[DFT (PBE)] TlI in Fm-3m, +1% biaxial strain in the (001) plane: energy relative to the unstrained cell = 0.942 meV/atom, mean in-plane stress, positive in tension = 0.324 GPa
[PET-OMat-S (machine-learned potential)] In3GaPAs3 in Pmm2, under uniaxial strain of +1.5% in the [100] direction, other dimensions fixed: energy relative to the unstrained cell = 1.843 meV/atom, uniaxial stress, positive in tension = 1.421 GPa
[PET-MAD-S 1.6 (machine-learned potential)] spinel ZnIn2O4 in Fd-3m, +2.4% uniaxial deformation along [001]: energy relative to the unstrained cell = 2.877 meV/atom, uniaxial stress, positive in tension = 3.134 GPa
[PET-MAD-S 1.6 (machine-learned potential)] MgIn2HfO6 in P-3m1, +0.75% uniaxial strain along [11-20]: energy relative to the unstrained cell = 0.304 meV/atom, uniaxial stress, positive in tension = 1.028 GPa
[MACE-MPA-0 (machine-learned potential)] stannite Cu2HgSiTe4 in I-42m, -3.6% biaxial strain in the (001) plane, other dimensions held: energy relative to the unstrained cell = 25.85 meV/atom, mean in-plane stress, positive in tension = -4.326 GPa
[DFT (PBEsol)] Ba2ZrTiO6 in P4/mmm, under uniaxial strain of +1.5% in the [110] direction, other dimensions fixed: energy relative to the unstrained cell = 2.734 meV/atom, uniaxial stress, positive in tension = 4.407 GPa
[PET-OMat-S (machine-learned potential)] RbZn4As3 in P4/mmm, (001) biaxial strain, ε∥ = +1.5%, ε⊥ = 0: energy relative to the unstrained cell = 2.990 meV/atom, mean in-plane stress, positive in tension = 1.312 GPa
[DFT (PBEsol)] ideal beta-cristobalite GeO2, +1% equibiaxial strain in (110) (remark: doubtful): energy relative to the unstrained cell = 2.161 meV/atom
[SevenNet-0 (machine-learned potential)] Pb2ZrNbO6 in P4/mmm, +2% equibiaxial strain in (001): energy relative to the unstrained cell = 10.67 meV/atom, mean in-plane stress, positive in tension = 5.681 GPa
[CHGNet 0.3.0 (machine-learned potential)] Si2N2O in Cmc2_1, +1% equibiaxial strain in (100): energy relative to the unstrained cell = 2.013 meV/atom, mean in-plane stress, positive in tension = 2.759 GPa
[SevenNet-l3i5 (machine-learned potential)] ZnSnPAs in I212121, +1.5% uniaxial strain along [001], other dimensions held: energy relative to the unstrained cell = 1.423 meV/atom, uniaxial stress, positive in tension = 1.228 GPa
[DFT (LDA)] HgZnSSe in R3m, +2% equibiaxial strain in (0001): energy relative to the unstrained cell = 5.609 meV/atom, mean in-plane stress, positive in tension = 1.915 GPa
[DFT (PBE)] GeBi2Te4, two-dimensional (2D) nanosheet, +1% in-plane uniaxial strain perpendicular to the shortest lattice vector, other dimensions fixed: energy relative to the unstrained cell = 0.480 meV/atom, uniaxial stress, positive in tension = 0.753 N/m
[DFT (r2SCAN)] SnZnSi2O6 in C2/c, +0.75% equibiaxial strain in (100): energy relative to the unstrained cell = 0.436 meV/atom, mean in-plane stress, positive in tension = 0.903 GPa
[DFT (PBEsol)] Si5Ge2Sn3 in Cm, +1% equibiaxial strain in (001): energy relative to the unstrained cell = 1.705 meV/atom, mean in-plane stress, positive in tension = 1.193 GPa
[DFT (PBE)] In2GeSiO7 in Cm, (001) biaxial strain, ε∥ = +3%, ε⊥ = 0: energy relative to the unstrained cell = 18.92 meV/atom, mean in-plane stress, positive in tension = 7.808 GPa
[PBE+D3(BJ)] SiSe2 in Ibam, +0.75% equibiaxial strain in (100): energy relative to the unstrained cell = 0.454 meV/atom, mean in-plane stress, positive in tension = 0.422 GPa
[EAM (force field)] W6PtAl in Pm-3, +1.5% biaxial strain in the (001) plane: energy relative to the unstrained cell = 13.13 meV/atom, mean in-plane stress, positive in tension = 8.291 GPa
[SevenNet-l3i5 (machine-learned potential)] In5P4As in Imm2, +1.5% uniaxial deformation along [010]: energy relative to the unstrained cell = 1.563 meV/atom, uniaxial stress, positive in tension = 1.229 GPa
[DFT (PBEsol)] Na2TiMoO6 in R3, +3% equibiaxial strain in (0001): energy relative to the unstrained cell = 14.24 meV/atom, mean in-plane stress, positive in tension = 6.577 GPa
[MACE-MPA-0 (machine-learned potential)] WMoO6 in P2_1/m, +1.5% uniaxial deformation along [001]: energy relative to the unstrained cell = 1.386 meV/atom, uniaxial stress, positive in tension = 2.076 GPa
[DFT (PBE)] AuTe2I in Pmma, +3% shear deformation between [010] and [100]: energy relative to the unstrained cell = 0.258 meV/atom, shear stress = 0.095 GPa
[GFN1-xTB (tight binding)] SnGeSi in C2/m, +0.5% equibiaxial strain in (001): energy relative to the unstrained cell = 0.337 meV/atom, mean in-plane stress, positive in tension = 0.468 GPa
[EAM (force field)] Fe5Co3 in Im-3m, -1.5% equibiaxial strain in (111): energy relative to the unstrained cell = 6.563 meV/atom, mean in-plane stress, positive in tension = -6.262 GPa